Calculated properties

r²SCAN run on rhombohedral Bi₆IrO₁₂ [R-3] finished: EFG Vzz (Ir) = 4.50 ×10²¹ V/m², (Vxx − Vyy)/Vzz at the Ir site = 0.00
r²SCAN run on tetragonal Fe₆CoIr [P4/mmm], 193Ir Mössbauer spectrum finished: quadrupolar splitting for Ir = -0.13 mm/s, EFG Vzz (Ir) = -0.84 ×10²¹ V/m², (Vxx − Vyy)/Vzz at the Ir site = 0.00